DFT results

Calculations on hydrogen loss from adsorbed CH<sub>3</sub>CH<sub>2</sub>CH<sub>2</sub> (CH<sub>3</sub>CH<sub>2</sub>CH<sub>2</sub>* → CH<sub>3</sub>CH<sub>2</sub>CH* + H*) on the Ni/Si-terminated NiSi(010) slab with bulk axes b < a < c with optB88-vdW//rev-vdW-DF2 (remark: the same calculation in rev-vdW-DF2 missed its lab check) yield a forward barrier E<sub>a</sub>,fwd, referenced to the adsorbed reactant of 1.32 eV.

Calculations on bond scission in a free PO<sub>2</sub>(OH) molecule to form PO<sub>2</sub> and OH with PBE0-D3(BJ)//ωB97X-D3(BJ) (remark: not checked against measurements) yield a bond dissociation energy at 0 K of 4.42 eV.